amorphous InGaZnO₄, O atom (bonded to 3 In, 1 Ga and 1 Zn; 2.48 Å from the defect) at an O vacancy holding one H (charge +1; as H on metal; the missing O was bonded to 1 In, 1 Ga and 2 Zn; nearest metals Ga at 2.0 Å, Zn at 2.2 Å, Zn at 2.4 Å, In at 3.0 Å and Ga at 3.1 Å); DFT-r2SCAN (remark: not checked against measurements; a learned potential made the glass; without the cell's charged background, about 0.2 eV higher per unit of positive charge; with the core hole its sign may differ); O 1s XPS binding energy shift (initial-state approximation) referenced to the mean of all O sites in the defect-free film -0.28 eV; O 1s binding energy shift without final-state effects, relative to the same atom in the absence of the defect -0.37 eV
amorphous SiO₂ with 4.1 OH/nm², reaction Ru(PhEt)(Et-chd) → Ru(PhEt)* + Et-chd (Ru(PhEt)(Et-chd) = (1-ethyl-1,4-cyclohexadiene)(ethylbenzene)ruthenium) at a full inhibitor layer of (dimethylamino)trimethylsilane (bound by SiMe3(NMe2) + H* → SiC3H9* + C2H7N; 2.8 per nm²), less one molecule per cell,, 1.45 nm² periodic slab, gas held at 10 Pa; transition-state theory on rev-vdW-DF2//r²SCAN+rVV10 (remark: not checked against measurements; a spectator ligand has slipped on or left its metal; from a constrained structure, not a true saddle; one patch of a glass that a learned potential made; the constraint may raise the top; the slab has a lower form; the top is only rough; with estimated vibrations); log10 of the net turnover frequency in s⁻¹ at 150 °C, neglecting competing reactions -33.0; log10 of the net turnover frequency in s⁻¹ at 250 °C, neglecting competing reactions -27.1; log10 of the net turnover frequency in s⁻¹ at 350 °C, neglecting competing reactions -23.1
H at the Σ3 (111)[11̄0] symmetric tilt grain boundary of bcc Mo, one segregated atom for every 0.69 nm² of boundary; DFT-PBEsol (remark: only its sign in r2SCAN was checked against measurements); effect of solute on work of separation, per solute atom, Rice-Wang (positive = cohesion-enhancing, negative = embrittling), without solute rearrangement to other surface sites -0.15 eV
the reaction AlI* → Al* + I* on Al-terminated γ-TiAl(110); rev-vdW-DF2; stretched Al-I bond length in the TS geometry (bond breaking) 3.29 Å; magnitude of the imaginary frequency at the transition state in the rigid-slab approximation 43 cm-1; q_ads(TS), net Bader charge -0.72 e; E_ZPE(TS) − E_ZPE(IS) -0.02 eV
AlZr (Cmcm), substitutional Al on the Zr sublattice paired with a single Zr vacancy; PBEsol + transition-state theory with r²SCAN vibrations (remark: the same calculation in r2SCAN missed its lab check on diffusion in compounds; its lowest form is Al vacancy plus 2 × Al on Zr's site); log10 D_d ∥ c (defect diffusivity in cm²/s, T = 300 °C) -17.4
reaction CH₃CH₂CH(a) → CH₃CH₂C(a) + H(a) on IrSi(011), Si termination, b < a < c axis convention; harmonic transition-state theory on RPBE//rev-vdW-DF2; log10 of the forward rate coefficient in s⁻¹ at 200 °C 2.2; log10 of the forward rate coefficient in s⁻¹ at 300 °C 4.1; log10 of the forward rate coefficient in s⁻¹ at 400 °C 5.5; log10 of the backward rate constant in site⁻¹ s⁻¹ at 300 °C and unit coverages 6.6
iridium (Fm3̄m), vacancy-mediated Hf diffusion, substitutional on the Ir site, paired with V_Ir; DFT-r2SCAN (remark: this method missed its lab check on differences between solutes); diffusion activation energy at the equilibrium vacancy concentration 4.17 eV; E_a for diffusion at constant c_v 2.51 eV
B2 AlIr (Pm3̄m); RPBE + Boltzmann transport (remark: the same calculation in r2SCAN missed its lab check); electron mean free path λ at 295 K, from the ρλ product and the phonon-limited resistivity 62.9 nm; current-weighted mean electron scattering length λ_mfp at 295 K 104 nm